Computed values

formula & system & method & remark & core-level C 1s binding-energy shift (relative to C bonded to 3 H and Hf in gaseous HfCp2Me2) [eV] \\
\hline
α-cristobalite SiO$_2$ (101) with silanol number α$_{OH}$ = 4.9 nm⁻² (single silanols) & C atom (in C11H13Hf; bonded to 3 H and Hf) of the adsorbed product of the step O-H* + HfCp2Me2 → O-Hf(C5H5)2Me* + CH4, surface coverage 0.61 nm⁻² & HSE06 ΔSCF on r2SCAN+rVV10 geometries & not checked against measurements; the product may have lower forms & 0.44 \\